We ran TASK on r2SCAN geometries on InGaZnO4 (R3m) with Lu on 25% of the In sites (3.1×10²¹ cm⁻³) (crystal with Ga and Zn in separate layers, periodic array of neutral dopants, at the undoped r2SCAN lattice, no spin-orbit coupling) (remark: not checked against measurements) and found that its electron–dopant coupling strength (RMS matrix element × cell volume, Δk = 1.12 Å⁻¹, 2.69 eV from the CB edge) is 20 eV Å³.
We ran HSE06 on r2SCAN geometries on Bi-substituted SiGe (F-43m, 3.12% Bi occupancy on the Si site, 7.3×10²⁰ cm⁻³) (ordered-alloy model without spin-orbit coupling, periodic arrangement of neutral dopant atoms, undoped bulk r2SCAN cell dimensions) (remark: not checked against measurements) and found that its electron–dopant coupling strength (RMS matrix element × cell volume, Δk = 0.57 Å⁻¹, 0.04 eV from the CB edge) is 48 eV Å³.
We ran DFT-r2SCAN on GaAs (F-43m) with Ge on 3.12% of the Ga sites (6.9×10²⁰ cm⁻³) (periodic array of neutral dopants, at the undoped r2SCAN lattice, no spin-orbit coupling) (remark: not checked against measurements) and found that its electron–dopant coupling strength (RMS matrix element × cell volume, Δk = 0.96 Å⁻¹, 0.42 eV from the CB edge) is 120 eV Å³.
We ran DFT-r2SCAN on ZnO:Zr (P6₃mc) with [Zr] = 8.8×10²⁰ cm⁻³ (2.08% of Zn sites) (neutral dopants arranged periodically, fixed undoped r2SCAN cell, without spin-orbit interaction) (remark: not checked against measurements) and found that its electron–dopant coupling strength (RMS matrix element × cell volume, Δk = 0.60 Å⁻¹, 1.05 eV from the CB edge) is 19 eV Å³.
When cubic In$_2$O$_3$ (space group Ia-3) in which Nb replaces 3.12% of the In atoms (9.5×10²⁰ cm⁻³) (periodically repeated neutral dopants, site with 6 O neighbors and point symmetry 2, r2SCAN lattice constants of the pristine host, no SOC) is calculated with DFT-r2SCAN (remark: not checked against measurements; another form is close in energy, and other methods may prefer it), the electron–dopant coupling strength (RMS matrix element × cell volume, Δk = 0.62 Å⁻¹, 1.21 eV from the CB edge) is 37 eV Å³.
We ran TASK on r2SCAN geometries on In2O3 (Ia-3) with Zr on 3.12% of the In sites (9.5×10²⁰ cm⁻³) (periodic array of neutral dopants, site beside 6 O, at the undoped r2SCAN lattice, site symmetry 2, no spin-orbit coupling) (remark: not checked against measurements; another form is close in energy, and other methods may prefer it) and found that its electron–dopant coupling strength (RMS matrix element × cell volume, Δk = 0.62 Å⁻¹, 1.21 eV from the CB edge) is 46 eV Å³.
When Sn-substituted 4H-SiC (P63mc, 2.78% of C atoms replaced, dopant density 1.3×10²¹ cm⁻³) (neutral impurity under periodic boundary conditions, hexagonal-layer site surrounded by 4 Si, site-symmetry group 3m, cell held at the undoped r2SCAN lattice, without spin-orbit coupling) is calculated with TASK on r2SCAN geometries (remark: not checked against measurements; another form is close in energy, and other methods may prefer it), the electron–dopant coupling strength (RMS matrix element × cell volume, Δk = 0.79 Å⁻¹, 0.40 eV from the CB edge) is 80 eV Å³.
When InGaZnO4 (R3m) with Ta on 6.25% of the Ga sites (7.7×10²⁰ cm⁻³) (crystal with Ga and Zn in separate layers, periodic array of neutral dopants, at the undoped r2SCAN lattice, no spin-orbit coupling) is calculated with DFT-r2SCAN (remark: not checked against measurements), the electron–dopant coupling strength (RMS matrix element × cell volume, Δk = 0.60 Å⁻¹, 1.09 eV from the CB edge) is 28 eV Å³.
When β-Ga2O3 (C2/m) with H on 1.67% of the O sites (9.5×10²⁰ cm⁻³) (periodic array of neutral dopants, site beside 3 Ga (1 of them tetrahedral), at the undoped r2SCAN lattice, site symmetry m, no spin-orbit coupling) is calculated with TASK on r2SCAN geometries (remark: not checked against measurements; another form is close in energy, and other methods may prefer it), the electron–dopant coupling strength (RMS matrix element × cell volume, Δk = 0.67 Å⁻¹, 1.19 eV from the CB edge) is 93 eV Å³.
When Si$_3$Ge (P-4m2) containing 1.5×10²¹ As atoms/cm³ in place of 12.5% of the Ge atoms (ordered-alloy model without spin-orbit coupling, periodic arrangement of neutral dopant atoms, undoped bulk r2SCAN cell dimensions) is calculated with LAK on r2SCAN geometries (remark: not checked against measurements), the electron–dopant coupling strength (RMS matrix element × cell volume, Δk = 1.14 Å⁻¹, 0.20 eV from the CB edge) is 63 eV Å³.
We ran LAK on r2SCAN geometries on R3m-phase InGaZnO$_4$ doped on the Zn site at Nb/(Nb + Zn) = 25 at.% (3.1×10²¹ Nb atoms/cm³) (non-SOC calculation, crystal with distinct Ga and Zn layers, ordered array of charge-neutral dopants, undoped lattice constants from r2SCAN) (remark: not checked against measurements) and found that its electron–dopant coupling strength (RMS matrix element × cell volume, Δk = 1.12 Å⁻¹, 2.69 eV from the CB edge) is 20 eV Å³.
We ran LAK on r2SCAN geometries on Bi-substituted InP (F-43m, 1.56% Bi occupancy on the P site, 3.1×10²⁰ cm⁻³) (ordered doping with neutral centers, lattice parameters constrained to undoped r2SCAN+rVV10 values, excluding spin-orbit coupling) (remark: not checked against measurements) and found that its electron–dopant coupling strength (RMS matrix element × cell volume, Δk = 0.93 Å⁻¹, 0.88 eV from the CB edge) is 39 eV Å³.
We ran HSE06 on r2SCAN geometries on InP:Sn (F-43m, [Sn] = 1.2×10²¹ cm⁻³, 6.25% of the In sublattice) (ordered doping with neutral centers, lattice parameters constrained to undoped r2SCAN+rVV10 values, excluding spin-orbit coupling) (remark: not checked against measurements) and found that its electron–dopant coupling strength (RMS matrix element × cell volume, Δk = 1.07 Å⁻¹, 0.81 eV from the CB edge) is 100 eV Å³.
When Hf-substituted β-Ga$_2$O$_3$ (C2/m, Hf on Ga sites, Hf/(Hf+Ga) = 4.17 at.%, 1.6×10²¹ cm⁻³) (r2SCAN cell dimensions of the dopant-free crystal, periodic neutral dopants on 6-coordinate sites with O ligands, local point group m, spin-orbit effects excluded) is calculated with HSE06 on r2SCAN geometries (remark: not checked against measurements), the electron–dopant coupling strength (RMS matrix element × cell volume, Δk = 0.67 Å⁻¹, 1.21 eV from the CB edge) is 4 eV Å³.
When Cl-substituted β-Ga$_2$O$_3$ (C2/m, Cl on O sites, Cl/(Cl+O) = 5.56 at.%, 3.2×10²¹ cm⁻³) (periodic array of neutral dopants, site beside 3 Ga (1 of them tetrahedral), at the undoped r2SCAN lattice, no spin-orbit coupling) is calculated with LAK on r2SCAN geometries (remark: not checked against measurements), the electron–dopant coupling strength (RMS matrix element × cell volume, Δk = 0.87 Å⁻¹, 1.74 eV from the CB edge) is 27 eV Å³.
We ran HSE06 on r2SCAN geometries on 3C-SiC (F-43m) containing 1.5×10²¹ cm⁻³ of substitutional Bi_C (3.12% of the C sublattice) (neutral dopants arranged periodically, fixed undoped r2SCAN cell, without spin-orbit interaction) (remark: not checked against measurements) and found that its electron–dopant coupling strength (RMS matrix element × cell volume, Δk = 1.44 Å⁻¹, 0.00 eV from the CB edge) is 180 eV Å³.
When InGaZnO4 (R3m) with Al on 25% of the Zn sites (3.1×10²¹ cm⁻³) (crystal with Ga and Zn in separate layers, periodic array of neutral dopants, at the undoped r2SCAN lattice, no spin-orbit coupling) is calculated with TASK on r2SCAN geometries (remark: not checked against measurements), the electron–dopant coupling strength (RMS matrix element × cell volume, Δk = 1.12 Å⁻¹, 2.69 eV from the CB edge) is 7 eV Å³.
When 7.6×10²⁰ cm⁻³ Ge-doped SiC (polytype 3C, F-43m, C-site dopant fraction 1.56%) (neutral dopants arranged periodically, fixed undoped r2SCAN cell, without spin-orbit interaction) is calculated with TASK on r2SCAN geometries (remark: not checked against measurements), the electron–dopant coupling strength (RMS matrix element × cell volume, Δk = 1.44 Å⁻¹, 0.00 eV from the CB edge) is 69 eV Å³.
We ran DFT-r2SCAN on the P42/mnm phase of SnO$_2$ in which zirconium substitutes for 3.12% of the tin atoms (8.6×10²⁰ dopants per cm³) (neutral dopants arranged periodically, fixed undoped r2SCAN cell, without spin-orbit interaction) (remark: not checked against measurements) and found that its electron–dopant coupling strength (RMS matrix element × cell volume, Δk = 0.66 Å⁻¹, 1.28 eV from the CB edge) is 69 eV Å³.
When ZnO (P63mc) with I on 6.25% of the O sites (2.6×10²¹ cm⁻³) (periodic array of neutral dopants, at the undoped r2SCAN lattice, no spin-orbit coupling) is calculated with HSE06 on r2SCAN geometries (remark: not checked against measurements), the electron–dopant coupling strength (RMS matrix element × cell volume, Δk = 0.60 Å⁻¹, 1.05 eV from the CB edge) is 140 eV Å³.
We ran LAK on r2SCAN geometries on ZnO:Ge (P6₃mc) with [Ge] = 8.8×10²⁰ cm⁻³ (2.08% of Zn sites) (neutral dopants arranged periodically, fixed undoped r2SCAN cell, without spin-orbit interaction) (remark: not checked against measurements) and found that its electron–dopant coupling strength (RMS matrix element × cell volume, Δk = 0.60 Å⁻¹, 1.05 eV from the CB edge) is 110 eV Å³.
We ran TASK on r2SCAN geometries on the P42/mnm phase of SnO$_2$ in which hafnium substitutes for 3.12% of the tin atoms (8.6×10²⁰ dopants per cm³) (neutral dopants arranged periodically, fixed undoped r2SCAN cell, without spin-orbit interaction) (remark: not checked against measurements) and found that its electron–dopant coupling strength (RMS matrix element × cell volume, Δk = 0.66 Å⁻¹, 1.28 eV from the CB edge) is 69 eV Å³.
We ran HSE06 on r2SCAN geometries on Si$_3$Ge (P-4m2) containing 1.5×10²¹ Te atoms/cm³ in place of 12.5% of the Ge atoms (ordered-alloy model without spin-orbit coupling, periodic arrangement of neutral dopant atoms, undoped bulk r2SCAN cell dimensions) (remark: not checked against measurements) and found that its electron–dopant coupling strength (RMS matrix element × cell volume, Δk = 1.14 Å⁻¹, 0.20 eV from the CB edge) is 180 eV Å³.
We ran LAK on r2SCAN geometries on ZnO:Ca (P63mc, [Ca] = 1.2×10²¹ cm⁻³, 2.78% of Zn sites) (neutral dopants arranged periodically, fixed undoped r2SCAN cell, without spin-orbit interaction) (remark: not checked against measurements) and found that its electron–dopant coupling strength (RMS matrix element × cell volume, Δk = 0.60 Å⁻¹, 1.05 eV from the CB edge) is 43 eV Å³.